Mo2ReS8W (Pmm2) was studied in DFT (LDA), where its near-Fermi-level density of states (DOS, window half-width ≈ 0.4 eV) equals 0.229 states/eV per atom.

A two-dimensional (2D) nanosheet of SnTe (R-3m) (3 layers) was studied in HSEsol, where its E_vac − E_CBM equals 4.20 eV. In the lab, SnTe (cubic, Fm-3m) shows an electron affinity of 4.5 eV (298 K).

Bi3SbV6 (R3m) was studied in optB86b-vdW, where its calculated VBM–CBM gap equals 0.00 eV.

Within SevenNet-0 (machine-learned potential), Al12AsP9Sb2 (Cm) is found to have a longitudinal acoustic velocity (polycrystalline average) of 6.461 km s⁻¹, a polycrystalline shear wave velocity of 3.307 km s⁻¹ and an elastic Debye temperature θ_D of 392.6 K.

Within DFT-PBEsol, the (100) surface of GeSe4Tl2Zn (I-42m) (7.9 Å film) is found to have an E_vac − E_CBM of 4.89 eV.

In_Ge in AgBaGeLiSe4 (I-4) (1 in 4) was studied in DFT-r2SCAN, where its calculated width of the largest electronic gap close to E_F equals 1.240 eV and its calculated E_gap (HOMO-LUMO) equals 0.000 eV.

C_B in B2Co3Sc (P6/mmm) (8.33% C) was studied in DFT-PBE, where its lattice parameter a equals 4.886 angstrom, its cell length c equals 2.955 angstrom, its mean distance between the dopant and its 6 nearest neighbours equals 1.970 angstrom and its lattice volume change on a per-atom basis equals -0.423 %.

Within DFT-PBE, Al2Cu4GaInO8 (P2/m) is found to have a mixing energy relative to Cu2InAlO4 and Cu2GaAlO4 in the Pnnm structure of 16.07 meV per atom.